Compound & Space group & System & Method & Remark & ΔV$_{m}$ along a [Å3] & ν$_{0}$ (Vineyard), a-axis hop [THz] & Absolute value of the saddle-point imaginary phonon frequency for diffusion along a [THz] \\
\hline
HfSi$_{2}$ (hafnium disilicide) & Cmcm & Hf_Si-V_Si pair & DFT-r2SCAN & not checked against measurements; the path runs obliquely to this direction & 3.3 & 14 & 0.8 \\